DFT results

Q: What does r2SCAN+D3(BJ) give for C12H16Cl2AuN4O2 in P-1, No. 2 (pressure: 2 GPa) (remark: doubtful: the average over energy may be far from the value at the Fermi level itself, and can even change the other way)?
A: The DOS within ~0.4 eV of E_F is 0.073 states/eV per atom.

Q: What does TASK give for GeNiSi in Pnma?
A: The DOS within ~0.4 eV of E_F is 0.282 states/eV per atom.

Task: estimate the r2SCAN+rVV10 result for carbon ditelluride in Pa-3, No. 205.
Answer: DOS within ~0.4 eV of E_F 0.473 states/eV per atom and energy relative to the Ibam phase 407.8 meV atom⁻¹

Task: estimate the DFT-r2SCAN result for Ni5Ge in Cmme, No. 67 (spins antiparallel between neighbouring (110) planes).
Answer: DOS within ~0.4 eV of E_F 1.215 states/eV per atom, maximum site-projected spin moment 0.348 μ_B and ΔE relative to the ferromagnetic (FM) start 8.90 meV per Ni atom

Q: What does DFT-PBEsol give for Ta11Cr in Cmmm, No. 65?
A: The DOS within ~0.4 eV of E_F is 1.252 states/eV per atom.

Q: What does DFT-r2SCAN give for Sc5Al3 in I4/mcm, No. 140?
A: The DOS within ~0.4 eV of E_F is 0.920 states/eV per atom.

Task: estimate the DFT-r2SCAN result for cadmium silicon arsenide in Amm2, No. 38.
Answer: DOS within ~0.4 eV of E_F 0.238 states/eV per atom

Task: estimate the DFT-PBEsol result for cobalt mononitride in Fm-3m, No. 225.
Answer: DOS within ~0.4 eV of E_F 1.376 states/eV per atom

Task: estimate the DFT-HSE06 result for Sc6TeO4 in C2/m, No. 12.
Answer: DOS within ~0.4 eV of E_F 0.290 states/eV per atom

Task: estimate the DFT-PBEsol result for Pt9LiAg2 in P-3m1, No. 164 ((0001) in-plane biaxial strain of +1.6%).
Answer: DOS within ~0.4 eV of E_F 0.812 states/eV per atom, total energy per atom referenced to zero strain 8.067 meV atom⁻¹ and mean in-plane stress σ_∥ (positive = tensile) 5.429 GPa

Q: What does DFT-r2SCAN give for Zr3PtNiAgAl3 in P-62m, No. 189?
A: The DOS within ~0.4 eV of E_F is 0.488 states/eV per atom and the total-energy difference E − E(ordered P-6) is -0.093 meV atom⁻¹.

Task: estimate the DFT-r2SCAN result for Hf2Zr2RuRh3 in Pm, No. 6 (ordered Amm2 structure with 40% unlike-atom pairs).
Answer: DOS within ~0.4 eV of E_F 0.426 states/eV per atom

Q: What does r2SCAN+D3(BJ) give for Nb2WMoSe8 in Pmm2 (+1.5% uniaxial strain along [100])?
A: The DOS within ~0.4 eV of E_F is 0.397 states/eV per atom, the total energy per atom referenced to zero strain is 1.944 meV atom⁻¹ and the axial stress under uniaxial loading (tensile positive) is 2.166 GPa.

Q: What does WC give for Zr3VSi4C8 in P1, No. 1?
A: The DOS within ~0.4 eV of E_F is 0.215 states/eV per atom.

Q: What does DFT-PBEsol give for HfTiPt2Cu2In2 in I-4?
A: The DOS within ~0.4 eV of E_F is 0.469 states/eV per atom.

Task: estimate the DFT-r2SCAN result for Sr4CuAuAs2 in I4mm (remark: doubtful).
Answer: DOS within ~0.4 eV of E_F 0.251 states/eV per atom

Task: estimate the DFT-PBEsol result for Ca8CoNi3 in Pm, No. 6.
Answer: DOS within ~0.4 eV of E_F 0.929 states/eV per atom, maximum site-projected spin moment 0.086 μ_B and near-E_F spin polarization -12.73 %

Q: What does TPSS give for Al3B5P5As3 in P3m1, No. 156?
A: The DOS within ~0.4 eV of E_F is 0.089 states/eV per atom.

Task: estimate the DFT-r2SCAN result for Sn3Si4C5 in P3m1, No. 156 (same cell size and shape as Ge3Si4C5).
Answer: DOS within ~0.4 eV of E_F 0.245 states/eV per atom

Q: What does DFT-r2SCAN give for FeMnCo2Ni8 in P-31m, No. 162?
A: The DOS within ~0.4 eV of E_F is 0.897 states/eV per atom, the near-E_F spin polarization is -66.67 % and the maximum site-projected spin moment is 3.450 μ_B.

Task: estimate the DFT-r2SCAN result for silver gallium telluride in R3m, No. 160.
Answer: DOS within ~0.4 eV of E_F 0.227 states/eV per atom and total-energy difference E − E(ordered P-4m2) 70.72 meV atom⁻¹

Task: estimate the DFT-PBEsol result for YFeTl5 in I4/mmm, No. 139.
Answer: DOS within ~0.4 eV of E_F 0.570 states/eV per atom, VRH shear modulus G 26.25 GPa, E_VRH 68.72 GPa, max. Γ phonon freq. (computed cell) 169.7 cm⁻¹, maximum site-projected spin moment 2.342 μ_B and Poisson's ratio (Voigt–Reuss–Hill average) 0.309

Q: What does HSE12 give for ScPdSb2 in P4/nmm, No. 129?
A: The DOS within ~0.4 eV of E_F is 0.435 states/eV per atom.

Task: estimate the r2SCAN-L result for Au3TeF8 in C222, No. 21.
Answer: DOS within ~0.4 eV of E_F 0.522 states/eV per atom

Task: estimate the DFT-r2SCAN result for Hf3O in R32, No. 155.
Answer: DOS within ~0.4 eV of E_F 0.448 states/eV per atom

Q: What does DFT-HSE06 give for NbWMn4 in P-3m1, No. 164 ((0001) in-plane biaxial strain of +1%) (remark: doubtful: the average over energy may be far from the value at the Fermi level itself, and can even change the other way)?
A: The DOS within ~0.4 eV of E_F is 0.820 states/eV per atom.

Q: What does HSEsol give for Fe6Al2SnPb3 in Imm2, No. 44 (pressure: 9 GPa)?
A: The DOS within ~0.4 eV of E_F is 0.329 states/eV per atom, the near-E_F spin polarization is -7.36 % and the maximum site-projected spin moment is 2.735 μ_B.

Task: estimate the DFT-r2SCAN result for MnFeSn in Pnma.
Answer: DOS within ~0.4 eV of E_F 0.536 states/eV per atom, near-E_F spin polarization -27.41 % and maximum site-projected spin moment 3.350 μ_B

Task: estimate the DFT-r2SCAN result for VZr2NbO8 in Cmm2, No. 35.
Answer: DOS within ~0.4 eV of E_F 0.259 states/eV per atom, near-E_F spin polarization 99.98 % and maximum site-projected spin moment 1.798 μ_B

Task: estimate the DFT-PBEsol result for dicobalt germanide in Pnma, No. 62 (uniaxial strain ε = +1.6% along [010]).
Answer: DOS within ~0.4 eV of E_F 1.068 states/eV per atom, near-E_F spin polarization -26.80 %, total energy per atom referenced to zero strain 1.871 meV atom⁻¹ and axial stress under uniaxial loading (tensile positive) 3.682 GPa

Task: estimate the WC result for VRu2Ga in P4_2/mmc, No. 131 (remark: doubtful).
Answer: DOS within ~0.4 eV of E_F 0.481 states/eV per atom

Task: estimate the DFT-PBEsol result for UNi2Ge2 in I4/mmm, No. 139 ((100) in-plane biaxial strain of +2%).
Answer: DOS within ~0.4 eV of E_F 1.694 states/eV per atom, maximum site-projected spin moment 1.828 μ_B, total energy per atom referenced to zero strain 6.853 meV atom⁻¹ and mean in-plane stress σ_∥ (positive = tensile) 3.447 GPa